{"compound": "rhombohedral TiVFe6", "space_group": "R-3m", "method": "DFT-r2SCAN", "largest atomic magnetic moment [μB]": 2.62, "spontaneous magnetization [T]": 1.30, "spin polarization ratio at the Fermi energy (absolute value) [%]": 7}
{"compound": "Y2RuO5", "space_group": "Pnma", "method": "DFT-r2SCAN", "average volume per atom [Å3/atom]": 13}
{"compound": "ilmenite NaBiO3", "space_group": "R-3", "method": "DFT-r2SCAN", "E_f [eV/atom]": -1.3}
{"compound": "orthorhombic Sr2IrO5", "space_group": "Pna2_1", "method": "DFT-r2SCAN", "magnetic moment per atom [Bohr magnetons per atom]": 0.0}
{"compound": "orthorhombic La4SbO4I", "space_group": "Cmmm", "method": "r2SCAN+D4", "E_f [eV/atom]": -3.2}
{"compound": "Zn2ZrS4", "space_group": "R-3m", "method": "r2SCAN+rVV10", "magnetic moment per atom [Bohr magnetons per atom]": 0.0}
{"compound": "monoclinic Rb6Co2O7(110) surface", "space_group": "P2_1/c", "method": "DFT-r2SCAN", "remark": "may be polar", "γ_surf [J m-2]": 0.4}
{"compound": "orthorhombic AlSnN", "space_group": "Pmn2_1", "method": "r2SCAN+rVV10", "magnetic moment per atom [Bohr magnetons per atom]": 0.0}
{"compound": "cubic SrF2", "space_group": "Fm-3m", "method": "diffusion Monte Carlo on cohesion (with LDA's fixed nodes, against r2SCAN+rVV10)", "change in cohesive energy on going from DFT to diffusion QMC [eV/atom]": -0.08}
{"compound": "tetragonal Y4Fe3CoB4", "space_group": "P-42m", "method": "DFT-PBEsol", "rigidity modulus [GPa]": 52, "tensile modulus [GPa]": 123}
{"compound": "D019 TiCo3", "space_group": "P63/mmc", "system": "(0001) surface", "method": "DFT-r2SCAN", "γ_surf [J m-2]": 2.1}
{"compound": "triclinic Sn2WO7", "space_group": "P-1", "method": "r2SCAN+rVV10", "crystallographic density D_x [g/cm³]": 7.52, "decomposition energy (negative if stable) [meV per atom]": 32, "atomisation energy per atom [eV/atom]": 5.60}
{"compound": "tetragonal Hg2SnSiAs4", "space_group": "I-4", "method": "r2SCAN+rVV10", "average volume per atom [Å3/atom]": 26}
{"compound": "Hg4SiO4", "space_group": "Cc", "method": "r2SCAN+rVV10", "crystallographic density D_x [g/cm³]": 9.51, "decomposition energy (negative if stable) [meV per atom]": 36, "atomisation energy per atom [eV/atom]": 3.34}
{"compound": "monoclinic Sr2In3N2", "space_group": "P2_1/m", "method": "DFT-r2SCAN", "E_f [eV/atom]": -0.5}
{"compound": "monoclinic Bi3GaSe6", "space_group": "P2_1/m", "method": "DFT-r2SCAN", "magnetic moment per atom [Bohr magnetons per atom]": 0.0}
{"compound": "Sr2AlAsO6", "space_group": "P63mc", "method": "DFT-r2SCAN", "magnetic moment per atom [Bohr magnetons per atom]": 0.0}
{"compound": "orthorhombic BaPdAl2O5", "space_group": "Ama2", "method": "DFT-r2SCAN", "magnetic moment per atom [Bohr magnetons per atom]": 0.0}
{"compound": "MgFe3AlZrO9", "space_group": "P3c1", "method": "DFT-HSE06", "theoretical smallest direct gap [eV]": 3.05}
{"compound": "tetragonal LiMg2AlTe4", "space_group": "I-42m", "method": "r2SCAN+rVV10", "E_f [eV/atom]": -0.9}
{"compound": "Nb8Fe7IrSb8", "space_group": "Imm2", "method": "PBEsol+DMFT at 600 K with a fixed double counting", "magnetic-ion character at the poorer band edge in DMFT, set to 0 if gapless or if a wide band determines the gap [%]": 0.00}
{"compound": "CdAlSbSe", "space_group": "Pca21", "method": "r2SCAN+rVV10", "magnetic moment per atom [Bohr magnetons per atom]": 0.0}
{"compound": "Ni2VSb", "space_group": "P63/mmc", "system": "double counting: fixed, bands: r2scan, kelvin: 600", "method": "r2SCAN+DMFT at 600 K with a fixed double counting", "magnetic-ion character at the poorer band edge in DMFT, set to 0 if gapless or if a wide band determines the gap [%]": 0.00}
{"compound": "cubic MnF3", "space_group": "Pm-3m", "method": "r2SCAN+U", "bulk modulus B [GPa]": 112}